Task: estimate the HSE06+D3 result for K4CsSbTe (P4/mmm, #123).
Answer: net magnetization 0.00 μB/atom

Q: What does r²SCAN give for PtHfAs (F-43m, #216)?
A: The net magnetization is 0.00 μB/atom.

Task: estimate the HSE result for WCoGdNaO6 (P21, #4).
Answer: net magnetization 0.00 μB/atom

Q: What does r2SCANh give for Ba7Ge2S6 (Imm2, #44)?
A: The net magnetization is 0.00 μB/atom.

Task: estimate the r²SCAN result for AlCu5NiCsGe2 (P3m1, #156).
Answer: net magnetization 0.00 μB/atom

Task: estimate the HSE result for BiAs3O6 (P-1, #2).
Answer: net magnetization 0.00 μB/atom

Q: What does r2SCAN+rVV10 give for HfPtBa2O6 (Fm-3m, #225)?
A: The net magnetization is 0.00 μB/atom.

When Fe2O3 (phase not stated) is measured, the saturation moment per atom is 0.48 μB (saturation moment at 0 K, printed per Fe atom, ferromagnetic form).
Task: estimate the r2SCAN+U result for Fe2O3 (Cmc21).
Answer: net magnetization 0.00 μB/atom

Task: estimate the HSE result for ordered Mg0.5Zn0.5O (Pna21, #33).
Answer: net magnetization 0.00 μB/atom

Task: estimate the HSE result for PbLa6O20P4 (P-1, #2).
Answer: net magnetization 0.00 μB/atom

Q: What does r²SCAN give for ReMo5Al4N12 (Amm2, #38)?
A: The net magnetization is 0.00 μB/atom.

Q: What does r2SCAN+rVV10 give for RuBa6Te2 (Fm-3m, #225)?
A: The net magnetization is 0.00 μB/atom.

Task: estimate the r²SCAN result for Sr5Ga6O14 (Cmc21).
Answer: net magnetization 0.00 μB/atom

Task: estimate the r²SCAN result for MgGd3HO5 (Cmc21, #36) (remark: the magnetic order is undecided).
Answer: net magnetization 0.70 μB/atom

Task: estimate the r2SCAN+rVV10 result for NaCs2 (P-3m1, #164).
Answer: net magnetization 0.04 μB/atom

Q: What does HSE give for RhSc7O12 (C2/c, #15)?
A: The net magnetization is 0.00 μB/atom.

Task: estimate the r2SCAN+rVV10 result for WTeS (Cmc21, #36).
Answer: net magnetization 0.00 μB/atom

Task: estimate the r²SCAN result for Y3Rb2BO4N2 (P63/mmc, #194).
Answer: net magnetization 0.00 μB/atom

Task: estimate the r²SCAN result for ordered Cs0.5K0.5Ca3SiAs (P2/m, #10).
Answer: net magnetization 0.00 μB/atom

Q: What does r2SCAN+rVV10 give for CuNiGeAs (R-3m, #166)?
A: The net magnetization is 0.00 μB/atom.

Task: estimate the r²SCAN result for Y2SrO4 (Pnma, #62).
Answer: net magnetization 0.00 μB/atom

Q: What does r²SCAN give for Pa4Ba5O15 (P-3c1, #165)?
A: The net magnetization is 0.00 μB/atom.

Task: estimate the r2SCAN+rVV10 result for HgLi2Cl4 (Imma, #74).
Answer: net magnetization 0.00 μB/atom

Q: What does r2SCAN+rVV10 give for GaRhTe3 (R3m)?
A: The net magnetization is 0.00 μB/atom.